Calculated properties

Within r²SCAN+rVV10, ZnWO4 (C2/c) is found to have a square root of the a-axis mean-square displacement of Zn at 298 K of 0.079 Å, a b-axis RMS displacement of Zn at 298 K of 0.124 Å, a Zn c-axis RMS displacement at 298 K of 0.083 Å, a square root of the a-axis mean-square displacement of W at 298 K of 0.070 Å, a b-axis RMS displacement of W at 298 K of 0.076 Å and a W c-axis RMS displacement at 298 K of 0.064 Å.
Within r²SCAN+U, CaNiSi2O6 (C2/c) is found to have a square root of the a-axis mean-square displacement of Ca at 298 K of 0.099 Å, a b-axis RMS displacement of Ca at 298 K of 0.075 Å, a Ca c-axis RMS displacement at 298 K of 0.083 Å, a square root of the a-axis mean-square displacement of Ni at 298 K of 0.067 Å, a b-axis RMS displacement of Ni at 298 K of 0.067 Å and a Ni c-axis RMS displacement at 298 K of 0.064 Å.
Within r²SCAN+rVV10, Hg2WO4 (C2/c) is found to have a square root of the a-axis mean-square displacement of Hg at 298 K of 0.122 Å, a b-axis RMS displacement of Hg at 298 K of 0.135 Å, a Hg c-axis RMS displacement at 298 K of 0.135 Å, a square root of the a-axis mean-square displacement of W at 298 K of 0.099 Å, a b-axis RMS displacement of W at 298 K of 0.085 Å and a W c-axis RMS displacement at 298 K of 0.089 Å.
Sr2MgSb2 (Cmc2_1) was studied in r²SCAN+rVV10, where its square root of the a-axis mean-square displacement of Sr at 298 K equals 0.108 Å, its b-axis RMS displacement of Sr at 298 K equals 0.122 Å, its Sr c-axis RMS displacement at 298 K equals 0.136 Å, its square root of the a-axis mean-square displacement of Mg at 298 K equals 0.103 Å, its b-axis RMS displacement of Mg at 298 K equals 0.116 Å and its Mg c-axis RMS displacement at 298 K equals 0.129 Å.
Sc2SeS2 (Immm) was studied in DFT (r2SCAN), where its square root of the a-axis mean-square displacement of Sc at 298 K equals 0.083 Å, its b-axis RMS displacement of Sc at 298 K equals 0.084 Å, its Sc c-axis RMS displacement at 298 K equals 0.095 Å, its square root of the a-axis mean-square displacement of Se at 298 K equals 0.076 Å, its b-axis RMS displacement of Se at 298 K equals 0.169 Å and its Se c-axis RMS displacement at 298 K equals 0.082 Å.
Within DFT (r2SCAN), Nb3Au2 (I4/mmm) is found to have a Nb c-axis RMS displacement at 298 K of 0.064 Å, a root-mean-square displacement of niobium perpendicular to the c axis at 298 K of 0.064 Å, an Au c-axis RMS displacement at 298 K of 0.071 Å and a root-mean-square displacement of gold perpendicular to the c axis at 298 K of 0.078 Å.
Rb2O2 (Immm) was studied in DFT (r2SCAN), where its square root of the a-axis mean-square displacement of Rb at 298 K equals 0.143 Å, its b-axis RMS displacement of Rb at 298 K equals 0.134 Å, its Rb c-axis RMS displacement at 298 K equals 0.131 Å, its square root of the a-axis mean-square displacement of O at 298 K equals 0.141 Å, its b-axis RMS displacement of O at 298 K equals 0.124 Å and its O c-axis RMS displacement at 298 K equals 0.156 Å.
K3NaTh2O6 (C2/c) was studied in DFT (r2SCAN), where its square root of the a-axis mean-square displacement of K at 298 K equals 0.131 Å, its b-axis RMS displacement of K at 298 K equals 0.138 Å, its K c-axis RMS displacement at 298 K equals 0.115 Å, its square root of the a-axis mean-square displacement of Na at 298 K equals 0.126 Å, its b-axis RMS displacement of Na at 298 K equals 0.126 Å and its Na c-axis RMS displacement at 298 K equals 0.152 Å.
Within r²SCAN+U, LuNiO3 perovskite (P2_1/c) is found to have a square root of the a-axis mean-square displacement of Lu at 298 K of 0.066 Å, a b-axis RMS displacement of Lu at 298 K of 0.058 Å, a Lu c-axis RMS displacement at 298 K of 0.067 Å, a square root of the a-axis mean-square displacement of Ni at 298 K of 0.057 Å, a b-axis RMS displacement of Ni at 298 K of 0.055 Å and a Ni c-axis RMS displacement at 298 K of 0.055 Å.
CuGaTeSe (I212121) was studied in r²SCAN+rVV10, where its square root of the a-axis mean-square displacement of Cu at 298 K equals 0.131 Å, its b-axis RMS displacement of Cu at 298 K equals 0.127 Å, its Cu c-axis RMS displacement at 298 K equals 0.125 Å, its square root of the a-axis mean-square displacement of Ga at 298 K equals 0.105 Å, its b-axis RMS displacement of Ga at 298 K equals 0.107 Å and its Ga c-axis RMS displacement at 298 K equals 0.102 Å.
Within DFT (r2SCAN), ScSeS (C2/m) is found to have a square root of the a-axis mean-square displacement of S at 298 K of 0.101 Å, a b-axis RMS displacement of S at 298 K of 0.092 Å and a S c-axis RMS displacement at 298 K of 0.078 Å.
AgIrTeO6 (P-31c) was studied in DFT (r2SCAN), where its O c-axis RMS displacement at 298 K equals 0.106 Å and its root-mean-square displacement of oxygen perpendicular to the c axis at 298 K equals 0.093 Å.
Sc4GeSe3 (I4/mmm) was studied in DFT (r2SCAN), where its Sc c-axis RMS displacement at 298 K equals 0.089 Å, its root-mean-square displacement of scandium perpendicular to the c axis at 298 K equals 0.088 Å, its Ge c-axis RMS displacement at 298 K equals 0.078 Å, its root-mean-square displacement of germanium perpendicular to the c axis at 298 K equals 0.074 Å, its Se c-axis RMS displacement at 298 K equals 0.081 Å and its root-mean-square displacement of selenium perpendicular to the c axis at 298 K equals 0.077 Å.
Within DFT (r2SCAN), TiGeO4 (P2_1/c) is found to have a square root of the a-axis mean-square displacement of Ti at 298 K of 0.075 Å, a b-axis RMS displacement of Ti at 298 K of 0.083 Å, a Ti c-axis RMS displacement at 298 K of 0.079 Å, a square root of the a-axis mean-square displacement of Ge at 298 K of 0.056 Å, a b-axis RMS displacement of Ge at 298 K of 0.061 Å and a Ge c-axis RMS displacement at 298 K of 0.059 Å.
double perovskite NiMnIn2O6 was studied in r²SCAN+U, where its square root of the a-axis mean-square displacement of Ni at 298 K equals 0.062 Å, its b-axis RMS displacement of Ni at 298 K equals 0.059 Å, its Ni c-axis RMS displacement at 298 K equals 0.061 Å, its square root of the a-axis mean-square displacement of Mn at 298 K equals 0.055 Å, its b-axis RMS displacement of Mn at 298 K equals 0.054 Å and its Mn c-axis RMS displacement at 298 K equals 0.057 Å.
NiGa2GeO6 (C2/c) was studied in r²SCAN+U, where its square root of the a-axis mean-square displacement of Ni at 298 K equals 0.069 Å, its b-axis RMS displacement of Ni at 298 K equals 0.060 Å, its Ni c-axis RMS displacement at 298 K equals 0.059 Å, its square root of the a-axis mean-square displacement of Ga at 298 K equals 0.062 Å, its b-axis RMS displacement of Ga at 298 K equals 0.065 Å and its Ga c-axis RMS displacement at 298 K equals 0.061 Å.
Ca3Ga2P4 (Pnnm) was studied in DFT (r2SCAN), where its square root of the a-axis mean-square displacement of P at 298 K equals 0.099 Å, its b-axis RMS displacement of P at 298 K equals 0.082 Å and its P c-axis RMS displacement at 298 K equals 0.080 Å.
LuSBr (Pmmn) was studied in r²SCAN+rVV10, where its square root of the a-axis mean-square displacement of Lu at 298 K equals 0.088 Å, its b-axis RMS displacement of Lu at 298 K equals 0.083 Å, its Lu c-axis RMS displacement at 298 K equals 0.124 Å, its square root of the a-axis mean-square displacement of S at 298 K equals 0.097 Å, its b-axis RMS displacement of S at 298 K equals 0.075 Å and its S c-axis RMS displacement at 298 K equals 0.123 Å.
Within DFT (r2SCAN), Nb2O3 (C2/c) is found to have a square root of the a-axis mean-square displacement of Nb at 298 K of 0.050 Å, a b-axis RMS displacement of Nb at 298 K of 0.047 Å, a Nb c-axis RMS displacement at 298 K of 0.053 Å, a square root of the a-axis mean-square displacement of O at 298 K of 0.065 Å, a b-axis RMS displacement of O at 298 K of 0.065 Å and an O c-axis RMS displacement at 298 K of 0.068 Å.
Co3Cr4(PO4)6 (P-1) was studied in r²SCAN+U, where its square root of the a-axis mean-square displacement of P at 298 K equals 0.056 Å, its b-axis RMS displacement of P at 298 K equals 0.059 Å, its P c-axis RMS displacement at 298 K equals 0.058 Å, its square root of the a-axis mean-square displacement of O at 298 K equals 0.080 Å, its b-axis RMS displacement of O at 298 K equals 0.083 Å and its O c-axis RMS displacement at 298 K equals 0.080 Å.
Within DFT (r2SCAN), Be2Ge2AsP3 (C2) is found to have a square root of the a-axis mean-square displacement of Be at 298 K of 0.088 Å, a b-axis RMS displacement of Be at 298 K of 0.087 Å, a Be c-axis RMS displacement at 298 K of 0.087 Å, a square root of the a-axis mean-square displacement of Ge at 298 K of 0.074 Å, a b-axis RMS displacement of Ge at 298 K of 0.074 Å and a Ge c-axis RMS displacement at 298 K of 0.074 Å.
LaCrSe3 (Pnma) was studied in DFT (r2SCAN), where its square root of the a-axis mean-square displacement of Se at 298 K equals 0.085 Å, its b-axis RMS displacement of Se at 298 K equals 0.081 Å and its Se c-axis RMS displacement at 298 K equals 0.084 Å.
Ba3GaN3 (P6_3/m) was studied in DFT (r2SCAN), where its Ba c-axis RMS displacement at 298 K equals 0.103 Å, its root-mean-square displacement of barium perpendicular to the c axis at 298 K equals 0.108 Å, its Ga c-axis RMS displacement at 298 K equals 0.094 Å, its root-mean-square displacement of gallium perpendicular to the c axis at 298 K equals 0.098 Å, its N c-axis RMS displacement at 298 K equals 0.127 Å and its root-mean-square displacement of nitrogen perpendicular to the c axis at 298 K equals 0.111 Å.
Within DFT (r2SCAN), SrTa2O6 (C2/m) is found to have a square root of the a-axis mean-square displacement of O at 298 K of 0.091 Å, a b-axis RMS displacement of O at 298 K of 0.092 Å and an O c-axis RMS displacement at 298 K of 0.093 Å.